First-principles data

1. eriochalcite (H₄CuO₂Cl₂), at p = 7.5 GPa: HSE06+D3(BJ) magnetization M 0.11 μ_B/atom
2. hexagonal Mn₂Ge (P6₃/mmc, No. 194), uniaxially strained by -3% along [0001], zero transverse strain: GGA-PBEsol magnetization M 1.27 μ_B/atom
3. tetragonal Cu₃WTi₄ (P4/mmm, No. 123), -1.5% equibiaxial strain in (100): r²SCAN magnetization M 0.30 μ_B/atom
4. rhombohedral GdKTe₂ (R-3m, No. 166): GGA-PBEsol magnetization M 1.75 μ_B/atom
5. hexagonal MnMg₆As₂ (P-62m, No. 189), uniaxially strained by -0.75% along [0001]: LDA magnetization M 0.38 μ_B/atom
6. tetragonal ordered Hf₀.₅Zr₀.₅TiVRu (P-4m2, No. 115): r²SCAN (remark: not the ground state) magnetization M 0.69 μ_B/atom
7. monoclinic V₂Zr₃Se₁₀ (C2/m, No. 12): r²SCAN+D3(BJ) magnetization M 0.15 μ_B/atom
8. CoAlNO (Pmc21): TASK (remark: not the ground state) magnetization M 0.75 μ_B/atom
9. monoclinic ZnOsSr₂O₆ (C2/m, No. 12): HSE magnetization M 0.20 μ_B/atom
10. rhombohedral Fe₃Pt₂Co₃ (R-3m, No. 166): HSE magnetization M 2.11 μ_B/atom
11. Ru2Co4Cu (R3m): optPBE-vdW magnetization M 0.78 μ_B/atom
12. cubic CuCoAgW (F-43m, No. 216): r²SCAN (remark: doubtful) magnetization M 0.36 μ_B/atom
13. FePd8 (I4/mmm), on the lattice of FeAu8: GGA-PBEsol magnetization M 0.66 μ_B/atom
14. rhombohedral Mn₂O₃ (R-3, No. 148): SCAN+rVV10 magnetization M 1.60 μ_B/atom
15. OsCl4 (Cmmm): HSEsol magnetization M 0.00 μ_B/atom
16. Ti3Zn5 (Pmmm): GGA-PBEsol magnetization M 0.05 μ_B/atom
17. V3Co2Al (Fd-3m): GGA-PBE magnetization M 0.22 μ_B/atom
18. MnFeGe (Pmmn), at 8 GPa: rev-vdW-DF2+SOC magnetization M 1.58 μ_B/atom
19. Ni₂SiO₄ spinel: mBJ magnetization M 0.57 μ_B/atom
20. CuZnF5 (C2/m): GGA-PBEsol magnetization M 0.16 μ_B/atom
21. cubic Sn₃Np (Pm-3m, No. 221): LDA magnetization M 0.00 μ_B/atom
22. tetragonal Al₂Co₄TiTa (P4/mmm, No. 123): GGA-PBEsol magnetization M 0.36 μ_B/atom
23. tetragonal Pt₂RhFe₅ (I4/mmm, No. 139): r²SCAN magnetization M 2.04 μ_B/atom
24. rhombohedral VMgN₂ (R-3m, No. 166), moments aligned ferromagnetically: v2-sregTM magnetization M 0.19 μ_B/atom